Compound & Space group & Case & Functional & Remark & Result \\
\hline
rhombohedral Ca₂Rh₃Cu & R3̄m & - & PBEsol & - & density of states within about 0.2 eV of the Fermi level 0.977 states/eV per atom; shear modulus (Hill average) 49.10 GPa; Young's modulus (Hill average) 130.2 GPa; elastic constant C11 206.7 GPa; elastic constant C12 115.1 GPa; elastic constant C13 73.25 GPa \\
In4AuSb5 & I-4 & - & PBEsol & - & density of states within about 0.2 eV of the Fermi level 0.474 states/eV per atom \\
rhombohedral BiTiO₃ & R3̄c & - & SCAN+rVV10 & - & density of states within about 0.2 eV of the Fermi level 0.388 states/eV per atom \\
tetragonal MgAgZn & I4mm & - & rSCAN & - & density of states within about 0.2 eV of the Fermi level 0.239 states/eV per atom; mean Fermi velocity 11.98 10⁵ m/s \\
tetragonal NbAsP & P4/nmm & - & LDA & - & density of states within about 0.2 eV of the Fermi level 0.406 states/eV per atom \\
Au5SiP & P4/mmm & - & HSE06 & - & density of states within about 0.2 eV of the Fermi level 0.234 states/eV per atom \\
hcp Au & P63/mmc & +0.5% uniaxial strain along [11-20] & OFR2 & - & density of states within about 0.2 eV of the Fermi level 0.293 states/eV per atom; mean Fermi velocity 13.21 10⁵ m/s \\
monoclinic ZrTiTe₄ & C2/m & uniaxial strain ∥ [100]: -1.2% & rev-vdW-DF2 & - & density of states within about 0.2 eV of the Fermi level 0.419 states/eV per atom \\
orthorhombic HfTaNi₄Si₄ & Cmmm & at a pressure of 20 GPa & optB88-vdW & - & density of states within about 0.2 eV of the Fermi level 0.525 states/eV per atom \\
Mn3CrRu4 & Im-3m & - & r2SCAN & - & density of states within about 0.2 eV of the Fermi level 0.882 states/eV per atom; spin polarisation near the Fermi level 79.40 %; largest spin moment on one atom 3.454 μB \\
Mg2YZn4 & I4/mmm & - & r2SCAN+rVV10+SOC & - & density of states within about 0.2 eV of the Fermi level 0.335 states/eV per atom \\
orthorhombic ScAlGa & Cmcm & - & HSE06 & - & density of states within about 0.2 eV of the Fermi level 0.411 states/eV per atom; shear modulus (Hill average) 54.62 GPa; Young's modulus (Hill average) 135.7 GPa; Poisson's ratio (Hill average) 0.243; longitudinal speed of sound in a polycrystal 6.126 km/s; transverse speed of sound in a polycrystal 3.571 km/s \\
hexagonal Hf₂ZnC & P6₃/mmc & - & PBEsol & - & density of states within about 0.2 eV of the Fermi level 0.620 states/eV per atom; shear modulus (Hill average) 70.62 GPa; Young's modulus (Hill average) 179.8 GPa; elastic constant C11 274.4 GPa; elastic constant C12 94.01 GPa; elastic constant C13 62.58 GPa \\
Ag4H3F & I4/mmm & - & r2SCAN & - & density of states within about 0.2 eV of the Fermi level 0.046 states/eV per atom \\
Ni2Al & I4/mmm & - & r2SCAN & - & density of states within about 0.2 eV of the Fermi level 0.624 states/eV per atom; mean Fermi velocity 3.877 10⁵ m/s; Drude plasma energy (mean over directions) 5.860 eV; Drude plasma energy (in the basal plane) 5.742 eV; Drude plasma energy (along c) 6.089 eV; resistivity times mean free path, ρλ (mean over directions) 7.019 10⁻¹⁶ Ω m² \\
cubic CuGaAl & F4̄3m & - & r2SCAN & - & density of states within about 0.2 eV of the Fermi level 0.256 states/eV per atom; mean Fermi velocity 12.49 10⁵ m/s; Drude plasma energy (mean over directions) 8.400 eV; resistivity times mean free path, ρλ (mean over directions) 9.222 10⁻¹⁶ Ω m² \\
tetragonal WMoSn & I4/mmm & biaxially strained by +1% in the (001) plane & optB88-vdW & - & density of states within about 0.2 eV of the Fermi level 0.362 states/eV per atom \\
hexagonal LaIr₃Pt₂ & P6/mmm & cell parameters taken from LaIr₃Ni₂ & MS-PBEl & - & density of states within about 0.2 eV of the Fermi level 0.680 states/eV per atom \\
Zr2Sn & I4/mcm & - & HISS & - & density of states within about 0.2 eV of the Fermi level 0.350 states/eV per atom; shear modulus (Hill average) 77.14 GPa; Young's modulus (Hill average) 190.4 GPa; elastic constant C11 201.3 GPa; elastic constant C12 75.43 GPa; elastic constant C13 70.09 GPa \\
tetragonal NbRh₂Al₃ & P4/mmm & biaxially strained by -2% in the (001) plane & r2SCAN & - & density of states within about 0.2 eV of the Fermi level 0.368 states/eV per atom; energy relative to the unstrained cell 11.26 meV/atom; mean in-plane stress, positive in tension -6.160 GPa \\
rhombohedral SnGe₂C & R3m & - & HSE06 & - & density of states within about 0.2 eV of the Fermi level 0.021 states/eV per atom; shear modulus (Hill average) 66.77 GPa; Young's modulus (Hill average) 162.3 GPa; elastic constant C11 195.3 GPa; elastic constant C12 48.51 GPa; elastic constant C13 35.95 GPa \\
TiNiPd2 & P4/mmm & at 9 GPa & r2SCAN+rVV10 & - & density of states within about 0.2 eV of the Fermi level 0.383 states/eV per atom; mean Fermi velocity 2.497 10⁵ m/s \\
HfScSi & Ima2 & - & LDA & - & density of states within about 0.2 eV of the Fermi level 1.168 states/eV per atom \\
orthorhombic Ga₃AlN₂Sb₂ & Cmm2 & cell parameters taken from Ga₃AlN₂As₂ & MGGAC & - & density of states within about 0.2 eV of the Fermi level 0.266 states/eV per atom \\
orthorhombic FeCoB₂ & Imm2 & cell parameters taken from FeRuB₂ & LDA & - & density of states within about 0.2 eV of the Fermi level 0.707 states/eV per atom; mean Fermi velocity 2.168 10⁵ m/s; largest spin moment on one atom 0.000 μB \\
tetragonal Sc₂Te & I4/mmm & - & r2SCAN+SOC & - & density of states within about 0.2 eV of the Fermi level 0.909 states/eV per atom \\
orthorhombic GaAlNAs & P222₁ & biaxially strained by +2% in the (010) plane & rSCAN & doubtful: the average over energy may be far from the value at the Fermi level itself, and can even change the other way & density of states within about 0.2 eV of the Fermi level 0.128 states/eV per atom \\
orthorhombic Sc₄As₃S & Cmmm & - & r2SCAN & - & density of states within about 0.2 eV of the Fermi level 0.231 states/eV per atom \\
rhombohedral LaPdAu₂ & R3m & - & r2SCAN & - & density of states within about 0.2 eV of the Fermi level 0.392 states/eV per atom; mean Fermi velocity 5.418 10⁵ m/s \\
trigonal RhCu₂ & P3̄m1 & - & vdW-DF-C09 & - & density of states within about 0.2 eV of the Fermi level 0.844 states/eV per atom; mean Fermi velocity 3.666 10⁵ m/s; Drude plasma energy (mean over directions) 6.691 eV; Drude plasma energy (in the basal plane) 6.899 eV; Drude plasma energy (along c) 6.255 eV; resistivity times mean free path, ρλ (mean over directions) 7.128 10⁻¹⁶ Ω m² \\
tetragonal Ir₃Ga₂Al & P4/mmm & under biaxial strain of +1.5% in the (001) plane, other dimensions fixed & r2SCAN & doubtful: the average over energy may be far from the value at the Fermi level itself, and can even change the other way & density of states within about 0.2 eV of the Fermi level 0.420 states/eV per atom \\
cubic Ag₂Sb & Fm3̄m & - & PBEsol & - & density of states within about 0.2 eV of the Fermi level 0.372 states/eV per atom; mean Fermi velocity 9.321 10⁵ m/s \\